DFT results

| Formula | Space group | System | Method | Remark | Surface formation energy [J m⁻²] |
|---|---|---|---|---|---|
| AgAu3Sn | C2/c | (110) facet, t_film = 9.1 Å | optB88-vdW | doubtful: it includes the strain energy of another functional's geometry | 0.9 |
| ScIn2AlN4 | R3m | (11-20) surface, 6.3 Å film | DFT (PBEsol) | - | 1.9 |
| Ba2MgAu6Si | R-3m | (11-20) facet, t_film = 13.5 Å | DFT (r2SCAN) | - | 0.7 |
| Mg7Pd2Ag | P3m1 | (11-20) facet, t_film = 9.2 Å | vdW-DF-C09 | doubtful: it includes the strain energy of another functional's geometry | 0.9 |
| Ag2Sn3Se8 | C2/m | (100) surface, 12.5 Å film | hybrid DFT (HSE06) | doubtful: it includes the strain energy of another functional's geometry | -0.1 |
| SrAuP | Cmc21 | (100) facet, t_film = 12.0 Å | HSE12s | doubtful: it includes the strain energy of another functional's geometry | 0.4 |
| InGaTe3 | P21/c | (001) facet, t_film = 11.0 Å | hybrid DFT (HSE06) | - | 0.3 |
| RhPd3 | I4/mmm | (100) facet, t_film = 5.8 Å | HSE12s | doubtful: it includes the strain energy of another functional's geometry | 1.6 |
| Ti4CO5 | C2/m | (100) facet, t_film = 12.2 Å | hybrid DFT (HSE06) | doubtful: it includes the strain energy of another functional's geometry | 0.7 |
| BaAl2Te4 | P4/nbm | (100) facet, t_film = 4.2 Å | hybrid DFT (HSE06) | - | 0.2 |
| SrCd2Ge2 | I4/mmm | (100) facet, t_film = 8.9 Å | r²SCAN+SOC | - | 0.7 |
| Au3Ag4 | C2/m | (001) facet, t_film = 12.5 Å | EAM (force field) | - | 0.9 |
| Zr2AgIn | P4/mmm | (110) facet, t_film = 8.8 Å | vdW-DF-C09 | doubtful: it includes the strain energy of another functional's geometry | 1.8 |
| Nb2Au3 | I4/mmm | (110) facet, t_film = 8.1 Å | SevenNet-0 (machine-learned potential) | - | 1.2 |
| strontium nickelate | P63mc | (10-10) facet, t_film = 18.5 Å | DFT (r2SCAN) | - | 0.7 |
| BaRhIrSn2 | I-4m2 | (100) facet, t_film = 4.4 Å | DFT (LDA) | doubtful: it includes the strain energy of another functional's geometry | 1.1 |